DFT results

At the hybrid DFT (HSE06) level, C15H15Hf (P63/m) shows a calculated E_g (direct) of 3.15 eV and a calculated energy gap including spin-orbit interaction of 2.00 eV.
At the hybrid DFT (HSE06) level, Sr3LaCo4O12 (Pm) shows a calculated E_g (direct) of 2.15 eV.
At the hybrid DFT (HSE06) level, Na2O2·8H2O (No. 15) shows a calculated E_g (direct) of 5.63 eV and a calculated energy gap including spin-orbit interaction of 5.61 eV.
At the hybrid DFT (HSE06) level, LiNa2Sb (No. 194) shows a calculated E_g (direct) of 1.36 eV, a calculated energy gap including spin-orbit interaction of 1.17 eV and a calculated lowest direct energy gap with spin–orbit effects of 1.17 eV.
At the hybrid DFT (HSE06) level, C28H40Cl4N2Nb (No. 1) shows a calculated E_g (direct) of 1.92 eV.
At the hybrid DFT (HSE06) level, K2SCl4 (No. 139) shows a calculated E_g (direct) of 3.51 eV and a calculated energy gap including spin-orbit interaction of 3.43 eV.
According to r2SCAN+U, MnBO3 (R-3) has a calculated E_g (direct) of 0.98 eV.
According to hybrid DFT (HSE06), Li3MgNi3O8 (P1) has a calculated E_g (direct) of 2.15 eV.
According to r2SCAN+rVV10, SnIn2CdBr6 (No. 99) has a calculated E_g (direct) of 2.24 eV and a calculated energy gap including spin-orbit interaction of 1.26 eV.
According to hybrid DFT (HSE06), MgSn2O2(PO4)2 (Fdd2) has a calculated E_g (direct) of 4.78 eV, a calculated energy gap including spin-orbit interaction of 4.78 eV and a calculated lowest direct energy gap with spin–orbit effects of 4.78 eV.
According to hybrid DFT (HSE06), gittinsite (ZrCaSi2O7) has a calculated E_g (direct) of 6.61 eV and a calculated energy gap including spin-orbit interaction of 6.59 eV.
At the hybrid DFT (HSE06) level, NdSO5H (No. 14) (remark: 4f levels left out) shows a calculated E_g (direct) of 7.63 eV.